First-principles data

- SrCuSbOSe2 (space group P21/m), at 300 K: r²SCAN median free path (heat carriers) 12 nm, median speed (heat carriers) 2.0 km/s, median lifetime (heat carriers) 5.7 ps